Formula & Space group & System & Functional & Remark & Result & experiment \\
\hline
O4 Si1 Sn1 & Cmmm & (010) face, 12.9 Å slab & PET-OMat-S (machine-learned potential) & - & surface energy 1.05 J/m2 & - \\
Ge1 Se2 Sn1 & Pmn2_1 & - & rVV10 & - & lattice constant a 4.086 Å; lattice constant b 11.52 Å; lattice constant c 4.580 Å & - \\
C2 Mo1 Si1 & P3m1 & neutral carbon interstitial, 32-atom supercell, referenced to the pure elements & PBE & - & defect formation energy 1.86 eV & - \\
Sn1 Te4 V1 & P2/m & - & rVV10 & - & lattice constant a 6.233 Å; lattice constant b 3.870 Å; lattice constant c 7.531 Å & - \\
Ta6C5Si & C2/m & (100) surface, 14.6 Å film & PBE & - & surface energy 3.18 J/m2 & - \\
Al1 Ga1 O3 & - & mercury substitutional on gallium in a sheet, 1 in every 7 substituted & HSE06 & doubtful & ionization energy 9.12 eV & - \\
gallium monophosphide & - & (110) face, 9.6 Å slab & PBEsol & - & electron affinity 4.46 eV & electron affinity 3.45 eV (single crystal, (110) face, cleaved surface, approximate preliminary value, photoemission) \\
Ge3Si3N8 & R3 & Ga substituting for Si, 1 in 6 & HSE06 & - & calculated widest gap near the Fermi level 3.495 eV; calculated gap between filled and empty levels 0.000 eV; net spin moment of the cell 1 μB; largest spin moment on one atom 0.174 μB & - \\
Ge1 Ni4 Si3 & Pm & - & PBE & - & density of states within about 0.4 eV of the Fermi level 0.304 states/eV per atom & - \\
La1 Y1 & R-3m & (10-10) face, 4.2 Å slab & PBE & - & density of states within about 0.2 eV of the Fermi level 2.388 states/eV per atom & - \\
Fe1 Mn1 Ti1 V1 & P4mm & (110) face, 8.1 Å slab & PBEsol & doubtful & surface energy 3.05 J/m2 & - \\
Ga1 In1 Se2 & R3m & freestanding sheet, 3-layer & PBE+D3(BJ) & - & calculated band gap 0.78 eV & - \\